Crystal & System & Theory & Remark & ⁷¹Ga quadrupolar coupling constant C_Q [MHz] \\
\hline
melt-quenched amorphous InGaZnO$_4$ (quench rate 270 K/ps) & Ga atom (bonded to 4 O at 1.81 to 1.86 Å), quenched structure 7, no defects & LAK on r2SCAN geometries & such values missed their lab check; a learned potential made the glass & 11.9 \\